Computed values

crystal & space group & case & functional & remark & result & measured \\
\hline
ordered Sc$_{0.5}$Al$_{0.5}$N & R3m & neutral aluminum vacancy (VAl), 28 atoms per supercell & HSEsol & - & theoretical HOMO-LUMO gap 1.609 eV; net spin magnetisation per cell 3 μB; highest spin moment of any atom 0.552 μB & - \\
LaTiO3 & I4/mcm & - & HSE06 & - & theoretical bandgap energy 0.00 eV & LaTiO3 (orthorhombic perovskite, Pbnm, Pnma): band gap = 0.2 eV \\
CaIn$_2$ & P6$_3$/mmc & - & LDA & - & theoretical bandgap energy 0.00 eV & - \\
CuNi$_3$ & - & (111)-cut slab, thickness t ≈ 8 Å & GGA-PBEsol & - & average DOS within approximately ±0.2 eV of the Fermi level 1.362 states/eV per atom; spin polarization around the Fermi energy -67.60 %; highest spin moment of any atom 0.534 μB & - \\
ordered K$_{0.5}$Na$_{2.5}$AuO & I4/mmm & - & MACE-MPA-0 (machine-learned potential) & - & formation energy from the elements -0.86 eV atom⁻¹ & - \\
sodalite-type tetracalcium trialuminate & - & nitrogen dopant on an oxygen site (NO) (3-fold site), N doping level: 7.69% & PBE0@PBE & doubtful & theoretical largest eigenvalue gap in the neighborhood of the Fermi level 3.957 eV & - \\
C$_2$InV (11$\bar{2}$0) surface & R3m & d$_{slab}$ = 10.2 Å & rSCAN & - & EA 3.86 eV & - \\
rock-salt indium nitride (110) surface & - & d$_{slab}$ = 6.6 Å & GGA-PBEsol & - & average DOS within approximately ±0.2 eV of the Fermi level 0.192 states/eV per atom & - \\
ordered Hf$_{0.5}$Zr$_{0.5}$O$_2$ (010) surface & P2$_1$/m & d$_{slab}$ = 5.4 Å & HSE06@PBE & - & theoretical bandgap energy 5.00 eV & - \\
ordered Sn$_{0.25}$Si$_{0.75}$ (11$\bar{2}$0) surface & P3m1 & 8.0 Å thick hydrogen-passivated film & GGA-PBE & - & ionization energy 4.78 eV & - \\
AlB$_4$P$_5$ & Cm & neutral phosphorus vacancy (VP) (site 4 of 5), 30 atoms per supercell, pure elements as reference & GGA-PBE & - & formation energy 4.98 eV & - \\
ordered Zr$_{0.5}$Ti$_{0.5}$Si & Pmc2$_1$ & - & PET-OMat-S (machine-learned potential) & - & bulk modulus K 140 GPa & - \\